Computed values

NbSi (niobium silicide) (space group Cmmm, No. 65) | LDA | lowest zone-centre optic mode frequency (negative when imaginary) -79.90 cm-1